Simulation summary

r2SCAN+rVV10 predicts that the (1 1 0) tetragonal Al₂GeS surface [I4̄2d] has a VBM depth below vacuum of 5.23 eV.

r2SCAN gives a (1 1 0) slab of thortveitite (Sc₂Si₂O₇) a VBM depth below vacuum of 7.48 eV.

r2SCAN+rVV10 gives the (201) surface of Ca2SnS4 [Cmmm] a VBM depth below vacuum of 5.55 eV.

r2SCAN predicts that the (100) surface of Bi2Fe4O9 [Pbam] has a VBM depth below vacuum of 4.13 eV.

r2SCAN predicts that the (1 0 1̄) monoclinic SrMnRuO₅ surface [C2] has a VBM depth below vacuum of 4.77 eV.

r2SCAN predicts that the (1 1 1) cubic RbK₂P surface [Fm3̄m] has a VBM depth below vacuum of 1.81 eV.

r2SCAN gives the (100) surface of Ba2ZnAs2 [Ibam] a VBM depth below vacuum of 2.73 eV.

r2SCAN predicts that the (1 0 0) orthorhombic CsCuHfS₃ surface [Pnma] has a VBM depth below vacuum of 1.21 eV.

r2SCAN predicts that the (101̄0) trigonal MnFeSc₂O₆ surface [P31m] has a VBM depth below vacuum of 4.67 eV.

r2SCAN predicts that the (211) surface of Ga2O3 [Im-3m] has a VBM depth below vacuum of 7.71 eV.

r2SCAN predicts that the (1 1 1̄) monoclinic CaMnZnP₂ surface [P2/m] has a VBM depth below vacuum of 4.09 eV.

r2SCAN predicts that the (1 1 0) orthorhombic SiS₂ surface has a VBM depth below vacuum of 6.52 eV.